Simulation summary

When a rearranged form of bare β-Ga2O3(010), after replacing 7.3 O per nm² by S (1.37 nm² cell) is calculated with r²SCAN+rVV10 (remark: a rebuilt layer, which a real surface needn't reach; from a provisional projection), the mean S-Ga ICOHP (added S bonded to 3 Ga) is -4.87 eV and the mean S-Ga bond order ICOBI (added S bonded to 3 Ga) is 0.71.